B3LYP predicts that Rb4NaGeO3N2H3 (P-1) has a theoretical least direct gap of 3.20 eV and a density of 3.19 g/cm³.
r²SCAN gives Mo3AlO6 (C2/m) a theoretical least direct gap of 1.14 eV.
r²SCANh gives Mo2O3 (Pbcn) a theoretical least direct gap of 1.68 eV and a density of 7.51 g/cm³.
HSE06 predicts that MnMoO5P (C2/c) has a theoretical least direct gap of 3.17 eV and a theoretical band gap with spin-orbit coupling of 2.55 eV.